With r2SCAN on r2SCAN+rVV10 geometries, we obtain for a surface Ir atom (bonded to 9 Ir, and to I of the adsorbate; 0.1 Å above the adsorbate-free surface's top heavy atom; one of 2 alike) beside intact adsorbed SiH2I2 on bare Ir(111) (coverage 0.98 per nm²) (remark: at best metastable, as a reacted form is lower) a Q_Bader of Ir (ground state) of -0.08 e and a Bader charge of Ir with the core hole (hole charge included) of -0.23 e.